Computed values

cubic perovskite BaTiO3, +1% uniaxial deformation along [110] / DFT-PBEsol / strain energy 1.096 meV per atom / stress along the uniaxial loading direction (positive for tension) 2.862 GPa
Ta2HfSi6 in C222 / PET-OMat-S (machine-learned potential) / formation energy -0.45 eV per atom
Ba2ZrTiO6 in Amm2, biaxially strained by +3% in the (001) plane, cell otherwise fixed / PET-OMat-S (machine-learned potential) / strain energy 24.11 meV per atom / average of the two in-plane principal stresses (tension taken as positive) 8.229 GPa
LiBS2 in P3m1, +2% uniaxial strain along [0001] / GW (G₀W₀@PBE) / theoretical minimum direct band gap 2.530 eV